We ran r2SCAN+rVV10 on the Mo-Al compound MoAl12 (Im-3) and found that its proportion of the equilibrium crystal habit covered by {100} faces is 10.6 %.